Task: estimate the DFT-PBEsol result for ZrTi2C in P6_3/mmc, No. 194.
Answer: cell volume per atom 15.1 Å³ per atom

Task: estimate the HSE06@PBE result for a GeSiO4(100) slab in Cmmm, No. 65 (t_film = 6.1 Å).
Answer: calculated bandgap 5.12 eV